Within r2SCAN, KNaCmTaO5 [P4/nmm, no. 129] is found to have an electric field gradient Vzz at K of 1.91 ×10²¹ V/m², a η of the EFG at K of 0.00, a size of the K NMR quadrupolar coupling CQ of 2.79 MHz, a highest pure quadrupole resonance frequency of potassium of 1.39 MHz, an electric field gradient Vzz at Na of 0.72 ×10²¹ V/m² and a η of the EFG at Na of 0.00.

Within r²SCAN+rVV10, LaPdBi [P63/mmc, no. 194] is found to have a N(EF) of 0.12 per eV per atom.

RhSF [P3m1, no. 156] was studied in r²SCAN with spin–orbit coupling, where its spin-orbit-induced spin splitting in the valence band equals 6 meV, its valence-band spin-splitting coefficient α equals 0.10 eV Å and its CB spin splitting equals 120 meV.

Within r2SCAN, BaNi5InP2 [P4/mmm, no. 123] is found to have a modulus of rigidity of 26.4 GPa, a Young's modulus of 71.2 GPa, a Poisson coefficient of 0.35, a ρ of 7.08 g/cm³, a K of 65.3 GPa and a universal anisotropy factor AU of 15.

SrLaMg4Pt2 [Amm2, no. 38] was studied in r2SCAN, where its N(EF) equals 0.58 per eV per atom.

Within r2SCAN, Eu6PoO12 [R-3, no. 148] is found to have a magnetization M of 1.9 Bohr magnetons per atom.

Within r2SCAN, VWMo14 [Cmmm, no. 65] is found to have an optical absorption per unit volume of a small spherical particle in water between 400 and 700 nm of 9.2 μm²/μm³ and an optical absorption per unit volume of a small spherical particle in water between 700 and 1350 nm of 4.3 μm²/μm³.

LaIr3Al5 [Pnma, no. 62] was studied in r2SCAN, where its La 5d projected DOS at the Fermi level (states/eV per La atom) equals 0.53, its La 4f projected DOS at the Fermi level (states/eV per La atom) equals 0.081, its Ir 5d projected DOS at the Fermi level (states/eV per Ir atom) equals 0.38 and its Al 3p projected DOS at the Fermi level (states/eV per Al atom) equals 0.31.

TlZnInS3 [P21/m, no. 11] was studied in r²SCAN+rVV10, where its ΔHf equals -0.7 eV/atom.

Ba2Rh2Sb [C2/c, no. 15] was studied in r²SCAN+rVV10, where its worst-axis resistivity scaling figure of merit ρ0 × λ equals 112 ×10⁻¹⁶ Ω m².

Cs5In(P2Se6)2 [P42/m, no. 84] was studied in r²SCAN+rVV10 shifted to the HSE06 gap, where its calculated absorption onset relative to the band gap equals 0.64 eV, its direct optical absorption onset E_onset at 10 μm⁻¹ equals 3.52 eV, its α at 589 nm (direct transitions only) equals 0.024 per μm and its ideal PCE at 0.5 μm absorber thickness (direct transitions only) equals 9.2 %.

RbMnPS4 [I4/mcm, no. 140] was studied in r²SCAN+rVV10, where its conduction-band effective mass parallel to the ab plane equals 2.4 m0 and its electron effective mass me* along the c direction equals 0.75 m0.

Within r2SCAN, Ti2MnCoRh2Al2 [P-4m2] is found to have a logarithmic derivative of the magnetic moment with respect to volume of 1.48 and a K of 146 GPa.

Within HSE06, C11H18O3S2 [P21, no. 4] is found to have a calculated minimum direct energy gap of 5.12 eV and a bandgap calculated with spin–orbit coupling (SOC) of 5.12 eV.

Sc2Mg3Fe2 [Cmmm, no. 65] was studied in r2SCAN, where its electric field gradient Vzz at Sc equals -1.90 ×10²¹ V/m², its η of the EFG at Sc equals 0.96, its size of the Sc NMR quadrupolar coupling CQ equals 10.1 MHz, its highest pure quadrupole resonance frequency of scandium equals 1.95 MHz, its electric field gradient Vzz at Fe equals 6.34 ×10²¹ V/m² and its η of the EFG at Fe equals 0.29.

Within r2SCAN, Sc4C2ON [I-4m2, no. 119] is found to have a N(EF) of 0.36 per eV per atom.